DFT results

ordered Ge0.25Si0.75O2 [P2/m], neutral Ge monovacancy, calculated in a cell of 72 atoms by PBEsol (remark: doubtful: the moment doesn't fit the electron count, so bands are partly filled on this k-mesh) -> computed largest gap near E_F 3.273 eV, computed HOMO-LUMO energy gap ΔE_HL 0.000 eV
YTaO4 [P21], (1 0 0) face, d_slab = 10.3 Å by HSE06@PBE -> IP 7.94 eV
ordered PbTe0.5S0.5 [R-3m], (11-20) face, d_slab = 8.7 Å by r2SCAN -> IP 4.82 eV
TaWMo [Amm2], (010) surface, 4.5 Å film by r2SCAN -> computed E_g 0.00 eV
ordered Bi3SbSe0.5S0.5Te5 [P1] by PBE+D3(BJ) -> E_f -0.22 eV/atom
HfPt2SSe5 [Cm] by PET-OMat-S+D3(BJ) (machine-learned potential) (remark: without LO-TO splitting) -> ω_max(Γ) 314 cm-1
Te [Pm-3m] by PBE+D3(BJ) -> compression modulus 58 GPa; vs observed: Te (hexagonal, P3121): bulk modulus 23.02 GPa
CoNiGeSi [P21] by PBE -> lattice parameter a 4.559 angstrom, lattice constant b 4.582 angstrom, unit cell dimension c 4.578 angstrom, theoretical density 7.585 g/cm^3, average nearest-neighbor distance 2.351 angstrom, β (conventional cell) 90.93 deg